r2SCAN+rVV10 run on monoclinic Y₂SnSe₄ (space group #12) finished: field gradient Vzz (Y) = 1.79 ×10²¹ V/m², field gradient's asymmetry (Y) = 0.65, field gradient Vzz (Sn) = -3.79 ×10²¹ V/m², field gradient's asymmetry (Sn) = 0.04
r2SCAN+rVV10 run on tetragonal Sr₂SnBi₄ (space group #139) finished: permittivity at 633 nm (ε1) = -17, permittivity at 633 nm (ε2) = 10
r2SCAN meta-GGA run on orthorhombic FePt₂ (space group #63) finished: interband ε2 (3 eV) = 18, interband ε2 (5 eV) = 6.1
r2SCAN meta-GGA run on monoclinic Sr₃Pt₂Sn₃ (space group #12) finished: states at the Fermi level per eV per atom of its element (Sr 4d) = 0.32, states at the Fermi level per eV per atom of its element (Pt 5d) = 0.27, states at the Fermi level per eV per atom of its element (Sn 5s) = 0.046, states at the Fermi level per eV per atom of its element (Sn 5p) = 0.63